DFT results

Within DFT (LDA), the (100) surface of Cl1 I1 Rb1 [P-1] (18.3 Å film) is found to have an electron affinity of 3.77 eV. A 2D sheet of Bi3 S2 Sb1 Te4 [Pm] (2 layers) was studied in rVV10 (remark: doubtful), where its electron affinity equals 4.71 eV.